First-principles data

Formula	Symmetry	Case	Method	Remark	Result
YPS	Pnma	-	DFT-PBEsol	-	arithmetic mean of the Voigt and Reuss shear moduli 66.52 GPa; Hill-averaged Young's modulus 162.2 GPa; Poisson's ratio νH in the Hill approximation 0.219; longitudinal wave velocity of the polycrystalline aggregate 6.444 km/s; polycrystalline transverse sound velocity 3.864 km/s; Debye temperature (elastic) 478.0 K
Mg3Co4Ga	P4/mmm	on the lattice of Mg3Rh4Ga	DFT-r2SCAN	doubtful: the cells may be in different spin or electronic states, so their differences needn't come from the stated change	mean density of states in a window of roughly ±0.2 eV centred on EF 0.565 states/eV per atom; spin polarization P close to the Fermi level -43.35 %; highest spin moment of any atom 1.632 Bohr magnetons
Pb4H6Cl10Si4	P-1	at a pressure of 3 GPa	r2SCAN+D3(BJ)	-	mean atomic volume 20.6 Å³ per atom
CoNi2Ge4	R-3m	-	DFT-r2SCAN	-	mean atomic volume 14.2 Å³ per atom
TiCr2MnO8	Cm	-	DFT-PBEsol	-	E_form -2.13 eV/atom
ordered GeCdS1.5Te0.5	Cm	-	DFT-HSE06	-	calculated band gap Eg 0.56 eV
Si2C3	R3m	at 6 GPa	r2SCAN+rVV10	-	a-axis length 2.786 angstrom; avg. NN distance rNN 1.719 angstrom; shortest center-to-vertex distance in the C coordination polyhedron 1.536 angstrom; d_max from C to its first coordination shell 1.879 angstrom
Ru2O3	Cmcm	-	DFT-r2SCAN	-	mean atomic volume 10.5 Å³ per atom
Ge3Si4C3	R3m	-	PET-OMat-S (machine-learned potential)	without LO-TO splitting	top zone-centre optical mode 842 cm⁻¹
NiGeS3	P-31m	using the SnGeS3 cell parameters	r2SCAN+rVV10	doubtful	mean density of states in a window of roughly ±0.2 eV centred on EF 0.798 states/eV per atom
Au3Bi	Pmmn	-	DFT-HSE06	-	mean density of states in a window of roughly ±0.2 eV centred on EF 0.307 states/eV per atom
ordered RuSi1.5Ge0.5	Pn-3m	-	DFT-r2SCAN	-	mean density of states in a window of roughly ±0.4 eV centred on EF 0.626 states/eV per atom
Ti3MoIr2	P-3m1	-	AM05	-	mean density of states in a window of roughly ±0.4 eV centred on EF 0.353 states/eV per atom
NbFeIrNi	Pmmm	spins parallel	DFT-PBEsol	-	total magnetic moment per atom 0.39 Bohr magnetons per atom
YPd6Sb	P4/mmm	-	OFR2	-	calculated band gap Eg 0.00 eV
Li4RuO4	I4/m	-	DFT-PBEsol	-	elastic stiffness coefficient c13 66.89 GPa; elastic stiffness coefficient c33 73.54 GPa; elastic stiffness coefficient c44 28.32 GPa; highest spin moment of any atom 1.548 Bohr magnetons; Poisson's ratio νH in the Hill approximation 0.330; longitudinal wave velocity of the polycrystalline aggregate 5.718 km/s